First-principles data

formula & space group & case & theory & remark & result \\
\hline
amorphous In-Zn-O with In:Zn = 2:1 & - & O atom (bonded to 3 In; 2.56 Å from the defect) at an O vacancy with one H 3.1 Å away (charge -1; as H on metal; the missing O was bonded to 3 In; the metals nearest to the vacant site are In at 1.5 Å, In at 2.1 Å, In at 2.4 Å, Zn at 2.4 Å and In at 3.6 Å) & LAK on r2SCAN geometries & such values missed their lab check; a learned potential made the glass; it may ionize in a larger cell; metals trap two of the electrons, and in HSE06 such forms are almost never as stable as charge +1; includes a lasting rearrangement of the glass & quadrupole coupling C_Q of ¹⁷O 5.19 MHz \\
hydroxylated α-Al$_2$O$_3$(0001), with 15.3 bridging OH per nm² & - & reaction O-Al(OMe)2* + H2O → O-Al(OH)(OMe)* + MeOH (co-reactant's ligand exchange; following O-H* + Al(OMe)3 → O-Al(OMe)2* + MeOH; the grafted Al is bonded to one O and two OH of the surface), calculated in a cell of 1.37 square nanometers & r2SCAN+rVV10 & - & highest occupied level of the slab (before the step, relative to vacuum) -5.71 eV; lowest unoccupied level of the slab (before the step, relative to vacuum) -0.83 eV; change in the cell's outward dipole (at the transition state, from the surface before the step) 0.00 e Å \\
cubic Sc2O3 & Ia-3 & N on O's site, net spin 1 μB at charge +4 and 2 μB at charge +3, in a metastable form at charge +4 & HISS & may be a broken-symmetry spin state; one charge is never the lowest (negative U); an unsure charge correction; the carrier changes its orbital on the way; such barriers missed their lab check, and real ones can be far lower & classical capture barrier from the configuration-coordinate curves (hole capture at charge +3) 0.18 eV; Marcus capture barrier (hole capture at charge +3) 0.16 eV \\
4H-SiC & #186 & Pt$_{i}$ defect, 4H polytype, charge -1, spin 1/2, about C1 symmetry, nucleus: C with 4 Si at 1.85 to 1.89 Å, 1.85 Å from the atom with the most spin & DD-PBE0 on HSE06 geometries & - & isotropic ¹³C hyperfine coupling a 25.1 MHz; axial ¹³C hyperfine coupling b (A∥ = a + 2b) 4.03 MHz; net spin on the atom (in its Voronoi cell) 0.046 electrons \\
hydrolytic cleavage of the silicon–germanium bond of the SiGe model compound SiF$_3$-Ge(GeH$_3$)$_3$ by H2O in an aqueous medium & - & associative pathway in pure water, 3 extra explicit H2O & PBE0-D3(BJ)/SMD//B3LYP-D4 & this method missed its lab check; ωB97M-V's barriers for Ge and SiGe are far above those from measured etch rates & Gibbs energy barrier at 25 °C (largest rise from the reactants or any minimum reached first) 70.5 kJ/mol; log10 of the Eyring rate per bond in s⁻¹ (25 °C, in pure water) 0.4 \\
amorphous HfO$_2$ film on amorphous InGaZn$_4$O$_7$ & - & O atom (bonded to 2 Zn at 2.04 to 2.12 Å, 1 Hf at 2.06 Å and 1 In at 2.34 Å; 2.3 Å from the defect's centre; 1.0 Å into the amorphous InGaZn4O7 from the interface) at an O vacancy (charge 0; 0.6 Å into the amorphous InGaZn4O7 from the interface) in a stack & HSE06 ΔSCF & atoms' shifts narrowly missed their lab check; one small model of the interface & core-level O 1s binding-energy shift (relative to the mean line inside the amorphous InGaZn4O7 without the defect) -0.74 eV \\
β-Si$_3$N$_4$(10$\bar{1}$0) with 4.5 NH$_2$/nm² and 4.5 NH/nm² & - & band of the rock of NH2 bonded to Si (4 modes per cell) at the reacting site before the step N-H* + Hf(NMe2)4 → N-Hf(NMe2)3* + HNMe2, cell covering 1.3 square nanometres & DFT-PBEsol & such values missed their lab check in r2SCAN+rVV10 & harmonic wavenumber (intensity-weighted mean) 926 cm-1 \\
alpha-MoB & - & J ⟂ [010] within the (100) surface plane, single crystal, Fuchs-Sondheimer-type diffuse surfaces with p = 0 & r2SCAN + a Boltzmann size-effect model & not checked against measurements; its bulk resistivity comes from a calculation that missed its lab check & square-wire resistivity at 295 K (5 nm wide) 46.5 μΩ cm; square-wire resistivity at 295 K (10 nm wide) 30.9 μΩ cm; square-wire resistivity at 295 K (20 nm wide) 23.2 μΩ cm \\
amorphous Al$_2$O$_3$ film on amorphous SiO$_2$ & - & O atom (bonded to 3 Al at 1.77 to 1.85 Å; 2.0 Å from the defect's centre; 1.6 Å into the amorphous Al2O3 from the interface) at an O vacancy with added 2 H (charge +2; 3.0 Å into the amorphous Al2O3 from the interface) in a stack & PBEsol ΔSCF on HSE06 geometries & atoms' shifts narrowly missed their lab check; one small model of the interface & core-level O 1s binding-energy shift (relative to the same atom without the defect) 1.97 eV; initial-state part of the O 1s shift (relative to the same atom without the defect) 2.04 eV; final-state (screening) part of the O 1s shift (relative to the same atom without the defect) -0.07 eV \\
H-decorated V_O near the interface of amorphous Al$_2$O$_3$ on SnO(001) & - & 2.7 Å from interface 1 on the SnO side & r2SCAN+rVV10 & one site in one model; not checked against measurements & binding energy (positive if bound) relative to a free H atom (charge 0 before and after) 2.11 eV \\
gaseous La(NHMe)3 & - & name: tris(methylamido)lanthanum & binary-encounter-Bethe (BEB) theory on G0W0 levels//ωB97X-D3(BJ) & not checked against measurements & total electron-impact ionization cross section at 50 eV 23.9 Å²; total electron-impact ionization cross section at 70 eV 24.9 Å²; total electron-impact ionization cross section at 100 eV 24.0 Å²; total electron-impact ionization cross section at 200 eV 18.8 Å²; total electron-impact ionization cross section at 500 eV 10.9 Å²; total electron-impact ionization cross section at 1000 eV 6.56 Å² \\
added rhodium atom in borosilicate glass with B:Si = 4:15 & - & charge state +2, averaged over the lowest-energy site in each cell & DFT-r2SCAN & this method missed its lab check; the glass is a bond-switching model & distance from Rh to its nearest atom 2.10 Å \\
Sn on In's site with added F near the interface of amorphous HfO2 on amorphous In2O3 & - & 0.3 Å into the amorphous In2O3 from interface 1 & DFT-r2SCAN & one site in one model; its depth differs with its charge; not checked against measurements & binding energy (positive if bound) relative to a free F atom (Fermi level at mid-gap of amorphous In2O3) 2.85 eV; binding energy (positive if bound) relative to a free F atom (Fermi level at the CBM of amorphous In2O3) 3.41 eV \\
a Si dangling bond (backed by three Si) with added NH2 near the interface of SiO2 on Si0.75Ge0.25(001) strained to Si & - & 0.8 Å into the Si0.75Ge0.25 from interface 2 & HISS & one site in one model; the site was built around H, so may be tight; a lower structure may be missing; its depth differs with its charge; not checked against measurements & binding energy (positive if bound) relative to a free NH2 radical (charge 0 before and after) 3.51 eV; binding energy (positive if bound) relative to a free NH2 radical (Fermi level at the VBM of Si0.75Ge0.25) 3.51 eV; binding energy (positive if bound) relative to a free NH2 radical (Fermi level at mid-gap of Si0.75Ge0.25) 3.51 eV; binding energy (positive if bound) relative to a free NH2 radical (Fermi level at the CBM of Si0.75Ge0.25) 3.34 eV \\
an extra Ni atom in amorphous AlN & - & mean over cells' lowest sites & DD-PBE0 on r2SCAN geometries & not checked against measurements; a learned potential made the glass & transition level above valence band (+2/+1) 1.12 eV; transition level above valence band (+1/0) 2.24 eV \\
transition state for diffusion of O into the N-terminated ε-TaN(10-11) surface & - & 1.2 O/nm², most stable surface site ↔ most stable subsurface site within the top 2.15 Å & rev-vdW-DF2 & - & vibrational frequency of O in the fixed host (lower of two modes across the path) 655 cm⁻¹; vibrational frequency of O in the fixed host (higher of two modes across the path) 802 cm⁻¹ \\
SiH$_3$N(CH$_3$)$_2$* → N(CH$_3$)$_2$* + SiH$_3$* on tetragonal MoSi$_2$(112) (Si-terminated) with 1.8 C$_6$H$_6$/nm² preadsorbed & - & 1.65 nm² of surface per periodic cell & harmonic transition-state theory on optB88-vdW//rev-vdW-DF2 & the same calculation in rev-vdW-DF2 missed its lab check on clean surfaces' barriers; an adsorbed state may be short-lived; the barrier may be too high, as the path starts above the reactants' lowest state; the surface itself rearranges; may be too fast, as any rise to the separated fragments isn't counted & log10 of the forward rate constant in s⁻¹ (200 °C) 1.1; log10 of the forward rate constant in s⁻¹ (300 °C) 3.1; log10 of the forward rate constant in s⁻¹ (400 °C) 4.6 \\
gaseous Sb(OH)(OiPr)2⁻ & - & doublet, anion of: hydroxodiisopropoxoantimony & ωB97X-D3(BJ) & - & Hirshfeld spin population on each isopropoxo ligand 0.08 \\
Si(100)-(2×1), with one H on each dimer atom & - & band of the Hf-O stretch of O bonded to C and Hf (mixed with the O-C stretch of CH3 bonded to O; 2 modes per cell) at the reacting site after the step Si-H* + Hf(OMe)4 → Si-Hf(OMe)3* + MeOH, 1.2 nm² cell & r2SCAN+rVV10 & the product may have lower forms & harmonic wavenumber of the band's lowest mode 497 cm-1; harmonic wavenumber of the band's highest mode 505 cm-1 \\
monoclinic ZrO$_2$ (P21/c) alloyed with Ge and Sn at 3.12% and 3.12% of the metal sites, respectively & - & zero stress, one Zr$_{30}$GeSnO$_{64}$ special quasirandom structure (SQS) & DFT (LDA) & not checked against measurements & mean optical permittivity 5.27 \\
N$_2$O* dissociation to N$_2$* + O* on CO/Mo(110) with 10.7 CO species/nm² & - & 1.12 nm² of surface per periodic cell & r2SCAN+rVV10//rev-vdW-DF2 & not checked against measurements; an adsorbed state may be short-lived; the layer rearranges into a higher form than its reference, and a lower one may exist & reaction energy (each species adsorbed separately) -2.81 eV \\
bare Cu(100) surface & - & O atom (bonded to 4 Cu of the surface) of reacted N2O (split into N2 (on Cu) and O (on Cu)), surface coverage 0.99 nm⁻² & PBEsol ΔSCF on r2SCAN+rVV10 geometries & not checked against measurements; other products may be lower & core-level O 1s binding-energy shift (relative to O bonded to N in gaseous N2O, after adding the adsorbate-free surface's work function) -7.54 eV \\
amorphous MgSiO3 & - & reaction Mg-O + NH3 → Mg-NH2 + H-O of one molecule with one Mg-O bond, at one 1.96 Å bond picked as typical, with the attacked Mg bonded to 4 O, and the leaving O to 1 Si and 3 Mg at angles of 90°, 95° and 156° to the bond & r2SCAN on r2SCAN+rVV10 geometries & not checked against measurements; a learned potential made the glass; other bonds change too; the search is unsure in glasses with a metal & energy of the molecule beside the bond before it reacts (relative to the free gas and the empty glass) 1.01 eV \\
zinc blende InP & #216 & (V$_{P}$ + Be$_{In}$) complex, Cs-symmetric defect, net charge 0 & DFT-r2SCAN & - & mean distance from Be to 3 P neighbours (for the defect's Be, 64-site cell, one k-point) 2.171 Å; net spin moment 0 μB \\